{"formula": "MgCdSSe", "sg": "P3m1", "case": "neutral Cd vacancy (site 1 of 3), 48-atom cell, from the pure elements", "xc": "PET-OMat-S (machine-learned potential)", "energy of formation [eV]": 2.9}
{"formula": "PtPd3In4", "sg": "#166", "case": "neutral Pd-on-In antisite (PdIn) (next to 7 Pd and 1 Pt), 32-atom cell, from the pure elements", "xc": "HSE06", "remark": "doubtful: it includes the strain energy of another functional's geometry", "energy of formation [eV]": 0.3}